Computed values

SevenNet-l3i5 (machine-learned potential) predicts that Ag4AlGa3O8 in R-3m has a formation energy of -1.4 eV/atom.
DFT-PBE gives As_S (site 2 of 3) in ordered HfS1.75Se0.25 in P3m1 (1 out of 21) (remark: doubtful) a net spin moment of the cell of 0.176 μB and a largest spin moment on one atom of 0.052 μB.
DFT-r2SCAN predicts that a (1 0 0)-oriented surface of ordered Sn0.2Ge0.8 in C2/m (H-passivated thin film, t = 12.1 Å) has an electron affinity of 4.0 eV.
r²SCAN+rVV10 predicts that a (001) film of Ni2Fe3 (thickness ≈ 13 Å, indexed as {100} in the underlying tetragonal cell, Co substituted for the outermost Ni) has a density of states within about 0.2 eV of the Fermi level of 0.705 states/eV per atom, a spin polarisation near the Fermi level of -58.18 % and a largest spin moment on one atom of 2.818 μB.
DFT-PBEsol predicts that Ga_Mg in Hg2MgSTe2 in P3m1 (1 out of 4) has a substitution energy of 1.2 eV.
DFT-PBEsol predicts that a (0 0 1)-oriented surface of Pt2Mo-type Ni2V in Immm (d_slab = 3.8 Å) has a mean distance to the nearest neighbour of 2.497 Å, a distance between the film's outermost nuclei of 2.533 Å and a shortest distance between two atoms of 2.497 Å.
DFT-PBEsol predicts that neutral V_Pd in PdHfSi in Pnma (calculated in a cell of 24 atoms) has a calculated gap between filled and empty levels of 0.000 eV.
PET-OMat-S+D3(BJ) (machine-learned potential) predicts that a sheet of ordered GaTe0.5Se0.5 in R3m (3L) has a cleavage energy of 0.3 J/m2.